Simulation summary

hR24-tungsten triboride, isolated As solute atom by r2SCAN meta-GGA => solution energy of As on the B site 4.69 eV, E_sol(As_B) at the solubility limit 5.27 eV, volume change per As atom substituting for B 11.5 Å³, binding energy E_bind of the As–vacancy pair (As on the B sublattice) 3.27 eV